Calculated properties

Task: estimate the HSE12s result for Cs2LiLaI6 (Fm-3m).
Answer: calculated min. direct gap 4.081 eV

Q: What does WC give for trigonal CdHgMgS3 (#156)?
A: The electron effective mass is 0.10 m_e.